| Formula | Space group | System | Method | Remark | Result |
|---|---|---|---|---|---|
| Ag4Zn5 | I4/mmm | (100) surface, 4.1 Å film | r²SCAN+SOC | - | mean density of states in a window of roughly ±0.2 eV centred on EF 0.480 states/eV per atom |
| orthorhombic SnGeO₄ | Cmmm | Ga(Ge), 1 in 8 | PBEsol | - | energy of substitution 1.2 eV |
| In4Ga2PAs5 | Pmm2 | Ge substituting for As (site 3 of 5), 1 in 10 | r2SCAN | - | energy of substitution 1.4 eV |
| cubic ScZrF₆ | Fm3̄m | Lu(Zr), 1 in 4 | MACE-MPA-0 (machine-learned potential) | - | energy of substitution -4.2 eV |
| tetragonal YAg₂Si₂ | I4/mmm | - | r²SCAN+rVV10 | - | mean density of states in a window of roughly ±0.4 eV centred on EF 0.217 states/eV per atom |
| tetragonal Mn₂AlZn | P4/mmm | - | PBEsol | - | magnetic moment 1.1 Bohr magnetons per atom |
| tetragonal ZrAu₂(100) surface | I4/mmm | 3.5 Å film | BEEF-vdW | - | mean density of states in a window of roughly ±0.2 eV centred on EF 1.064 states/eV per atom |
| tetragonal ScPd₄As₂(001) surface | P4₂/mnm | 6.0 Å film | HSE06 | - | theoretical band gap Eg 0.0 eV |
| monoclinic Mo₂STe₃ | C2/m | 2D slab, 2 layers | HSE06 | - | electron affinity χ 3.6 eV |
| tetragonal K₅PtAuO₂ | P4/mmm | V(K)⁰ (14-fold site), 36-atom cell, from the pure elements | r2SCAN | - | E_form 1.2 eV |
| RuWO5 | Amm2 | - | r2SCAN | - | unit cell dimension a 3.728 Å; unit-cell parameter b 3.913 Å; unit cell dimension c 12.32 Å; crystal density 6.740 g/cm3; mean nearest-neighbor separation 1.876 Å; minimum distance between any two atoms 1.779 Å |
| hexagonal Hf₂ZnC | P6₃/mmc | - | vdW-DF-cx | - | mean density of states in a window of roughly ±0.4 eV centred on EF 0.592 states/eV per atom |
| rhombohedral BeZn₃Se₄(112̄0) surface | R3m | 3.9 Å film | HSE06 | - | mean nearest-neighbor separation 2.291 Å; distance between the top and bottom atomic planes of the slab 2.469 Å; minimum distance between any two atoms 2.133 Å |
| monoclinic Pd₂Au₆Al(100) surface | C2/m | 7.0 Å film | vdW-DF3-opt2 | - | mean density of states in a window of roughly ±0.2 eV centred on EF 0.331 states/eV per atom |
| PbBi2O6 | P-31m | - | optB88-vdW | - | VRH shear modulus G 33.32 GPa; VRH Young's modulus 87.54 GPa; elastic modulus C11 162.3 GPa; elastic modulus C12 89.13 GPa; elastic modulus C13 54.24 GPa; elastic modulus C33 72.23 GPa |
| tetragonal HfZrIr₄Zn₂ | P4/mmm | Sc(Zr), 1 in 4 | PET-OMat-S (machine-learned potential) | - | energy of substitution 0.0 eV |
| tetragonal CrAu₃ | I4/mmm | V(Cr)⁰, 32-atom cell | PBEsol | - | average nearest-neighbor outward relaxation at the defect site -0.023 Å; maximum atomic displacement in the host lattice 0.046 Å |
| Ga2Se3 | I41md | Bi substituting for Se (3-fold site), 1 in 24 | PBEsol | - | energy of substitution 2.0 eV |
| Fe5Pt4Pd | P2/m | - | EAM (force field) | without LO-TO splitting | maximum zone-center phonon frequency (no LO-TO splitting) 253 cm^-1 |
| trigonal Ba₃Hf₂InO₉ | P3̄m1 | Ca(Ba) (site 1 of 2), 1 in 6 | r²SCAN+D3(BJ)-ATM | - | energy of substitution 0.7 eV |
| monoclinic FeAsTe(010) surface | P2₁/c | 6.0 Å film | SevenNet-l3i5 (machine-learned potential) | - | surface energy σ 0.9 J m⁻² |
| tetragonal TiGeO₄(100) surface | I4̄m2 | 7.4 Å film | r2SCAN | - | theoretical smallest valence-to-conduction band gap at the same k-point 3.530 eV |
| tetragonal CaRu₄Sn₆ | I4̄2m | Ga(Sn) (site 1 of 2), 1 in 18 | r2SCAN | - | mean density of states in a window of roughly ±0.4 eV centred on EF 0.712 states/eV per atom |
| tetragonal Ti₄MoNi(110) surface | P4/mmm | 6.6 Å film | PBEsol | - | surface energy σ 2.1 J m⁻² |